| compound | system | theory | remark | result |
|---|---|---|---|---|
| NiCl adsorbed on the Si-terminated NiSi<sub>2</sub>(111) surface pre-covered by 7.8 H nm⁻² | 1.15 nm² of surface per periodic cell | optB88-vdW//rev-vdW-DF2 | the same calculation in rev-vdW-DF2 missed its lab check on clean surfaces; an adsorbed state may be short-lived | formation energy w.r.t. Ni(s) + HCl(g) + H<sub>2</sub>(g) -0.66 eV; change in adsorption energy relative to the clean surface (positive = weaker binding) 0.70 eV |
| CH<sub>3</sub>C(CH<sub>2</sub>)CH<sub>2</sub> on the Al/Cu-terminated η2-CuAl(001) surface, with a the longest and b the shortest cell axis | - | r2SCAN+rVV10//rev-vdW-DF2 | the same calculation in rev-vdW-DF2 missed its lab check | formation energy w.r.t. CH<sub>4</sub>(g) + H<sub>2</sub>(g) 2.67 eV |
| CH<sub>3</sub>CH(CH<sub>3</sub>)NC(C)NCH(CH<sub>3</sub>)CH<sub>3</sub>/CoSi<sub>2</sub>(110) with mixed Co/Si termination | - | r2SCAN+rVV10//rev-vdW-DF2 | the same calculation in rev-vdW-DF2 missed its lab check | E<sub>form</sub> (ref. CH<sub>4</sub>(g), NH<sub>3</sub>(g), H<sub>2</sub>(g)) 6.85 eV |
| CH<sub>3</sub>CH<sub>2</sub>CH on the (100) surface of rhodium | - | r2SCAN+rVV10//rev-vdW-DF2 | the same calculation in rev-vdW-DF2 missed its lab check | formation energy w.r.t. CH<sub>4</sub>(g) + H<sub>2</sub>(g) 1.57 eV |
| a Si vacancy near the interface of Al2O3 on 4H-SiC(0001) | 1.4 Å into the 4H-SiC from interface 2, the C face, (000-1), of 4H-SiC against Al2O3, at a site bonded to 4 C, Fermi level at the VBM of 4H-SiC, against Si | HSE06 hybrid DFT | one site in one model; the defect moves or rebonds away from this site; includes a wider rearrangement of the stack; not converged with the cell's size; not checked against measurements | E<sub>f</sub> (q = +2) -1.82 eV |
| adsorbed Si on SiCl-precovered (3.8 nm⁻²) Ni-terminated δ-Ni<sub>2</sub>Si(100) (cell axes ordered b < a < c) | 1.05 nm² of surface per periodic cell | r2SCAN+rVV10//rev-vdW-DF2 | the same calculation in rev-vdW-DF2 missed its lab check on clean surfaces | formation energy w.r.t. SiH<sub>4</sub>(g) + H<sub>2</sub>(g) -0.64 eV |
| vacancy on the Si site near the SiO<sub>2</sub>-on-4H-SiC(1-100) interface | 1.0 Å into the 4H-SiC from interface 1, at a site bonded to 3 C + 1 O, Fermi level at the VBM of 4H-SiC, against Si | HISS | one site in one model; includes a wider rearrangement of the stack; its rebonding leaves an atom further out short of a bond; not converged with the cell's size; not checked against measurements | E<sub>f</sub> (q = -2) 13.03 eV; E<sub>f</sub> (q = -3) 17.11 eV |
| adsorbed HCO on Mo(110) with preadsorbed CO at 10.7 per nm² | 1.12 nm² of surface per periodic cell | r2SCAN+rVV10//rev-vdW-DF2 | the same calculation in rev-vdW-DF2 missed its lab check on clean surfaces | E<sub>form</sub> (ref. CH<sub>4</sub>(g), H<sub>2</sub>O(g), H<sub>2</sub>(g)) 1.03 eV; change in adsorption energy relative to the clean surface (positive = weaker binding) 0.78 eV |